formula & space group & system & method & remark & result & experiment \\
\hline
Sc$_4$C$_2$SbF$_2$ & P6$_3$/mmc, #194 & - & r2SCAN & - & total magnetic moment per atom 0.00 μB/atom & - \\
ScRbTe$_2$ & P6$_3$/mmc, #194 & - & r2SCAN+rVV10 & - & density 4.74 g/cm³; energy relative to competing phases -54 meV/atom; atomization energy per atom 3.97 eV per atom & - \\
BaHf3TiV7O24 & P1 & - & HSE06 & the magnetic order is undecided & total magnetic moment per atom 0.14 μB/atom & - \\
Al$_2$Te$_3$O$_9$ & P6$_3$/m, #176 & - & r2SCAN & - & shear modulus μ 26 GPa; E 68 GPa & - \\
CuSe & F-43m & - & r2SCAN & - & density 5.89 g/cm³; energy relative to competing phases 15 meV/atom; atomization energy per atom 3.40 eV per atom; N(E$_F$) 0.81 per eV per atom & CuSe (P63/mmc): cohesive energy = 603 kJ/mol (heats of formation); CuSe (klockmannite, P63/mmc): density = 6.12 g/cm³ (from lattice constants, X-ray) \\
Ir$_3$Sn$_4$O$_{14}$ & Cmmm, #65 & - & r2SCAN & - & density 8.81 g/cm³; energy relative to competing phases 30 meV/atom; atomization energy per atom 4.98 eV per atom; N(E$_F$) 0.22 per eV per atom & - \\
MnFeCo2Ni2GaGe & P-4m2 & - & r2SCAN & - & energy relative to competing phases 38 meV/atom; atomization energy per atom 4.44 eV per atom; N(E$_F$) 0.45 per eV per atom & - \\
ZrSnB$_2$O$_6$(0001) surface & R$\bar{3}$, #148 & - & r2SCAN+rVV10 & - & surface formation energy 0.28 J/m² & - \\
Ta$_3$C$_2$S$_2$ & P$\bar{3}$m1, #164 & - & r2SCAN & - & ΔE$_f$ -0.90 eV per atom & - \\
CuBaSeF(102) surface & P4/nmm, #129 & - & r2SCAN & - & surface formation energy 0.44 J/m² & - \\
CsNb16V9Cr12Si6Te2 & P-6m2 & - & r2SCAN & - & ΔE$_f$ -0.23 eV per atom & - \\
KGdO2 & R-3m & - & r2SCAN+rVV10 & - & shear modulus μ 52 GPa; E 131 GPa & - \\
Ir$_2$LaB$_2$(111) surface & Fddd, #70 & - & r2SCAN & - & surface formation energy 1.45 J/m² & - \\
W$_4$TiC$_5$(0001) surface & R$\bar{3}$m, #166 & - & r2SCAN & - & surface formation energy 4.27 J/m² & - \\
Pt$_5$Pd$_3$Ni$_2$(103) surface & P4/mmm, #123 & - & r2SCAN & - & surface formation energy 1.85 J/m² & - \\
AlNdSrGeO$_6$(01$\bar{1}$8) surface & R3, #146 & - & r2SCAN & - & surface formation energy 1.47 J/m² & - \\
3C-SiC & F$\bar{4}$3m, #216 & ion: Cu, by: interstitial, directions: 1 & r2SCAN (on a learned potential's structures, which DFT didn't relax again where its forces were small, with any size correction from that potential's own relaxations) & - & copper interstitial migration energy along the most favorable pathway 1.66 eV & - \\
Ga$_2$Rh$_2$Ca & I4/mmm, #139 & - & r2SCAN & - & ΔE$_f$ -0.78 eV per atom & - \\
MgBeSe2 & I-42d & - & DD-r2SCANH with spin-orbit coupling & - & calculated E$_g$ 4.18 eV & - \\
Re$_4$MoCa$_3$O$_{20}$ & Cc, #9 & - & a learned potential, on a structure that the potential relaxed and DFT didn't & - & equilibrium volume V$_0$ from ML force field relaxation only (no DFT relaxation) 14.43 Å3/atom; energy of formation ΔE$_f$ from a machine-learned interatomic potential at the geometry optimized with that potential rather than DFT -2.159 eV per atom; energy relative to competing phases from a machine-learning potential, on a geometry optimized with the potential but not with DFT 27 meV/atom & - \\
AgNdS$_2$ & R$\bar{3}$m, #166 & - & a fit to the RPA's screening (on r2SCAN's bands) & - & screening parameter μ 1.31 Å⁻¹ & - \\
Bi$_2$AuPd$_3$Sb$_6$ & R$\bar{3}$, #148 & - & r2SCAN & - & mean atomic volume 24.3 Å3/atom & - \\
Nb$_2$Hf$_3$Si$_3$(10$\bar{1}$2) surface & P6$_3$/mcm, #193 & - & r2SCAN & - & surface formation energy 2.29 J/m² & - \\
ordered Ba$_{1.5}$Sr$_{0.5}$Si(100) surface & P2$_1$/m, #11 & - & PBEsol & - & E$_{vac}$ − E$_F$ 1.69 eV & - \\
Ag$_2$SrGeSe$_4$ & I222, #23 & - & r2SCAN+rVV10 & - & calculated E$_g$ 0.24 eV & - \\
Yb2GeS4 & Pnma & - & r2SCAN+rVV10 & the magnetic order is undecided & total magnetic moment per atom 0.00 μB/atom & - \\
Ge$_6$Si$_{11}$ & R$\bar{3}$m, #166 & - & HSE06 & - & mean atomic volume 24.2 Å3/atom & - \\
Pb2Ti12W6N21 & P-3 & - & r2SCAN & - & calculated E$_g$ 0.00 eV & - \\
CrHg$_3$O$_6$ & R3m, #160 & - & r2SCAN+rVV10 & - & mean atomic volume 15.1 Å3/atom & - \\
In$_2$LiK$_5$NHS$_5$ & Cc, #9 & - & r2SCAN+rVV10 & - & shear modulus μ 10 GPa; E 26 GPa & - \\
marcasite CoN$_2$(101) surface & - & slab: large & r2SCAN & - & adsorption energy of OH calculated with the r²SCAN functional 0.39 eV; adsorption energy of H$_2$O calculated with the r²SCAN functional -0.57 eV; OH adsorption energy minus H$_2$O adsorption energy with the r2SCAN meta-GGA functional 0.96 eV & - \\
H4Si2C2OF2 & Imm2 & - & r2SCAN+rVV10 & - & total magnetic moment per atom 0.00 μB/atom & - \\